Calculated properties

[DFT-LDA] monoclinic Zn6Au2Pd (100) (space group C2/m), thickness t = 16.7 Å: calculated band gap = 0.00 eV